Calculated properties

crystal	symmetry	system	functional	remark	result
zincblende boron nitride	-	H_i–O_N center, S = 1/2 center, net charge +1, symmetry ~C3v	DFT-HSE06	this charge is never the stable one	total spin-up minus spin-down population of the B atoms 0.34 electrons; total spin-up minus spin-down population of the H atoms 0.29 electrons; total spin-up minus spin-down population of the N atoms 0.14 electrons; total spin-up minus spin-down population of the O atoms 0.23 electrons
4H-SiC	P63mc	B on C's site next to S on C's site, 4H polytype, charge 0, spin 1/2, on the hexagonal site of C and the quasi-cubic site of C, about C1 symmetry	r2SCAN on HSE06 geometries	probably depends on the cell's size	total spin-up minus spin-down population of the B atoms 0.00 electrons; total spin-up minus spin-down population of the C atoms 0.27 electrons; total spin-up minus spin-down population of the S atoms 0.02 electrons; total spin-up minus spin-down population of the Si atoms 0.71 electrons